First-principles data

| crystal | symmetry | case | theory | remark | hole mass (harmonic mean over directions) [m_e] |
|---|---|---|---|---|---|
| silver tetracyanoborate | No. 215 | under 1.5 GPa | PBEsol | doubtful | 3.569 |